Calculated properties

At the PBEsol on r²SCAN+rVV10 geometries level, a freestanding Hf₀.₅Zr₀.₅O₂ membrane with (011) faces and 8 cation layers, derived from the polar oIII polymorph (Pca2_1) (polar axis c, Hf and Zr in alternate planes, in-plane lattice relaxed, with areas as cut, with 1 × (OH⁻ added on the positive face and H⁺ added on the negative face) per 37 Å² cell) (remark: not checked against measurements; rough, as the bare film leaves this phase) shows a ΔE per surface charge pair added by H₂O uptake, vs. the bare slab (negative if favorable) of 0.498 eV.

At the LDA on r²SCAN+rVV10 geometries level, a freestanding nanosheet of polar Pmn2_1-phase HfO₂ with (101) faces and 6 cation layers (indexed on a 3.4 × 5.1 × 3.8 Å cell, 1×2 cell, with 1 × (O²⁻ added on the positive face and O²⁻ taken off on the negative face) per 52 Å² cell) (remark: not checked against measurements; includes the effect of the field from its faces' net charge; it may have no barrier to the lower form; rough, as the bare film leaves this phase; only metastable) shows a ΔE per added surface charge pair vs. the bare slab (ΔE < 0 is favorable) of 3.240 eV.

At the one-shot HSE06 on r²SCAN+rVV10 orbitals and geometries level, a t-ZrO₂ (001) slab in vacuum (P42/nmc, 4 cation layers) (indices for (a, b, c) = (3.6, 3.6, 5.2) Å, 2 H₂O(ads) per 26 Å² on each side) (remark: the same calculation in r2SCAN+rVV10 missed its lab check; the film left that phase as it relaxed, and what it became depends on the search) shows a ΔE_ads per H₂O vs. the bare slab (exothermic if negative) of -1.065 eV.

At the one-shot HSE06 on r²SCAN+rVV10 orbitals and geometries level, free-standing wz-ZnO(0001) (bulk space group P6_3mc, thickness of 2 cation layers) (2×2 cell, with 1 × (O²⁻ added on the positive face and O²⁻ taken off on the negative face) per 36 Å² cell, faces named by its polarization as cut) (remark: not checked against measurements; the film left that phase as it relaxed, and what it became depends on the search; the phase may yet survive in DFT; rough, as the bare film leaves this phase) shows a ΔE per added surface charge pair vs. the bare slab (ΔE < 0 is favorable) of -0.057 eV.

According to r²SCAN+rVV10, free-standing wz-GaN(0001) (bulk space group P6_3mc, thickness of 3 cation layers) (2×2 cell, with 1 × (N³⁻ added on the positive face and N³⁻ taken off on the negative face) per 35 Å² cell) (remark: not checked against measurements; unsure, as the film's gap is nearly or fully closed in r2SCAN+rVV10; rough, as the bare film leaves this phase) has a ΔE per added surface charge pair vs. the bare slab (ΔE < 0 is favorable) of 3.782 eV.